Computed values

compound	system	functional	remark	result
rhombohedral HfO$_{2}$ (111) slab model (space group R3, No. 146, 5 cation layers, no substrate)	indexed on a 5.1 × 5.1 × 5.1 Å cell, with 1 × (OH⁻ added on the positive face and H⁺ added on the negative face) per 44 Å² cell, faces named by its polarization as cut	LDA on r2SCAN+rVV10 geometries	not checked against measurements; the film left that phase as it relaxed, and what it became depends on the search; sensitive to the arrangement of H	vacuum level on the side the polarization points toward minus that on the opposite side 0.50 eV
AlHMe2 adsorbed on Ru(0001), with a quarter layer of O in hcp hollows (2×2)	coverage 0.99 per nm², intact	r2SCAN+rVV10	partly dissociated, with a bond stretched by over 18%; at best metastable, as a reacted form is lower in r2SCAN+rVV10	net Bader charge of the adsorbate 0.43 e; adsorption-induced work function change -0.10 eV
SiH* dissociation to H* and Si* on the Mo(111) surface	-	harmonic transition-state theory on RPBE//rev-vdW-DF2	-	log10 of the forward rate constant in s⁻¹ at 200 °C 11.7; log10 of the forward rate constant in s⁻¹ at 300 °C 12.0; log10 of the forward rate constant in s⁻¹ at 400 °C 12.2; log10 of the reverse rate constant in s⁻¹ at 300 °C, per site at unit coverages 7.8
initially bare Si0.5Ge0.5(100), with buckled dimers (p(2×2)), after adsorbing 13.1 F per nm²	removal of one surface atom as SiF3(g), 1.23 nm² cell	HSE06//r2SCAN+rVV10	not checked against measurements; a rebuilt layer, which a real surface needn't reach; an upper bound; one random arrangement of the alloy	removal energy of the most easily removed site found, with surface species providing any ligands 2.58 eV
Cl on the Al sublattice at the metastable structure of the Σ5 (310)[001] symmetric tilt boundary in θ-CuAl$_{2}$	one solute atom per 0.91 nm²	RPBE	not checked against measurements; a lower structure may exist	change in ideal work of separation per segregant atom, Rice-Wang thermodynamic model, segregant remaining at its as-fractured site (negative if embrittling) -1.41 eV
an O vacancy in amorphous InGaZnO4 of low density (5.24 g/cm³)	mean over 7 sites with 1 In + 1 Ga + 1 Zn around the O site, Fermi level at the conduction band minimum, against ½O2	HSE	a learned potential made the glass; not checked against measurements	E$_{f}$ (q = +2) 4.05 eV
the reaction MoOCl4* → MoCl4* + O* on Si-terminated tetragonal MoSi2(112) precovered with 12.1 O per nm²	1.24 nm² cell	rev-vdW-DF2	this method missed its lab check on clean surfaces' barriers; the surface itself rearranges; an adsorbed state may be short-lived; it may split as it lands; the layer has a lower arrangement that the search missed; the barrier may be too high, as the path starts above the reactants' lowest state; may include a further rebuilding of the surface	activation energy from the adsorbed reactant 2.57 eV
OH-terminated amorphous SiO$_{2}$ (4.1 OH nm⁻²)	reaction O-H* + Ru(tmm)(CO)3 → O-Ru(CO)3(tmm·H)* (Ru(tmm)(CO)3 = tricarbonyl(trimethylenemethane)ruthenium) at a full inhibitor layer of butanoic acid (bound by nPrCOOH + OH* → C4H7O2* + H2O; 3.4 per nm²), less one molecule per cell,, 1.45 nm² cell	r2SCAN+rVV10	not checked against measurements; one patch of a glass that a learned potential made; the slab has a lower form	ΔE, separated reactants → adsorbed products -0.73 eV
gas-phase ion-pair formation e⁻ + Hf(OMe)4(AsH3) → Hf(OMe)3(AsH3)⁺ + OCH3⁻ + e⁻	-	B2GP-PLYP-D3(BJ)//ωB97X-D3(BJ)	not checked against measurements	thermochemical threshold E$_{th}$(0 K) 8.06 eV
ZnO (wurtzite), Mg content 25% of cation sites	stress-free, one quasi-random Zn36Mg12O48 cell	LDA	not checked against measurements	stiffened longitudinal acoustic velocity along c 6.80 km s⁻¹
pristine Pt(111)	one impact of a neutral 4 eV Xe atom, incident at 45° from the normal, on a line that passes 1.30 Å from Pt at the top and 0.93 Å from Pt at the top, slab at 0 K	r2SCAN molecular dynamics	one trajectory, not a mean	deepest penetration of the xenon projectile beneath the uppermost slab atom (negative if it stays above that atom) -1.96 Å; projectile–Pt d$_{min}$ over the whole run 2.34 Å; energy of the most energetic Pt recoil in the target 0.61 eV
Al(CH$_{3}$)Cl adsorbed on the (110) facet of Al$_{3}$Ta with Al as the terminating layer	-	RPBE//rev-vdW-DF2	the same calculation in rev-vdW-DF2 missed its lab check	formation energy referenced to solid Al and gas-phase CH$_{4}$, HCl and H$_{2}$ -0.86 eV